Calculated properties

With HSE06+D3, we obtain for PbPdO2 (space group Imma) a net magnetic moment μ of 0.00 Bohr magnetons per atom.

With r²SCAN+U, we obtain for NiCoTi2O6 (space group R3) a net magnetic moment μ of 0.00 Bohr magnetons per atom.

Calculations on Fe3Al2Si3 (space group P-1) with r2SCAN meta-GGA yield a net magnetic moment μ of 0.00 Bohr magnetons per atom.

With r2SCAN meta-GGA, we obtain for Fe2Ga3 (space group P4/m) a net magnetic moment μ of 0.76 Bohr magnetons per atom.

With r2SCAN meta-GGA, we obtain for Y2CuGa (space group Amm2) a net magnetic moment μ of 0.09 Bohr magnetons per atom.

Calculations on Ge2MoO6 (space group P42/mnm) with r²SCAN+U yield a net magnetic moment μ of 0.00 Bohr magnetons per atom.

Calculations on Lu3GaN (space group Pm-3m) with DFT (PBE) yield a net magnetic moment μ of 0.00 Bohr magnetons per atom.

Calculations on Ta2MoC3 (space group P-3m1) with r2SCAN meta-GGA yield a net magnetic moment μ of 0.00 Bohr magnetons per atom.